Computed values

orthorhombic CaNi2P4 [Fddd] by WC (remark: doubtful: it includes the strain energy of another functional's geometry) -> formation energy from the elements -0.67 eV atom⁻¹
HfFe4Ge6 [I-42m] by LAK (remark: doubtful: it includes the strain energy of another functional's geometry) -> formation energy from the elements 0.26 eV atom⁻¹
orthorhombic BaSrGa4Te8 [C222] by MACE-MPA-0 (machine-learned potential) -> formation energy from the elements -0.81 eV atom⁻¹
monoclinic SiSe2 [P21/c] by rVV10 -> formation energy from the elements -0.36 eV atom⁻¹ [experiment: SiSe2 (phase not stated): formation enthalpy -177.6 kJ/mol (single crystal, 298.15 K, fluorine combustion calorimetry)]